First-principles data

PET-OMat-S (machine-learned potential) gives Zr5TiBSb2 in Amm2, No. 38 an E_form of -0.6 eV/atom. When KHO (P21/m) is measured, the formation enthalpy is -424.7 kJ/mol (298 K). r²SCAN+rVV10 gives KHO in P21/c an E_form of -1.5 eV/atom.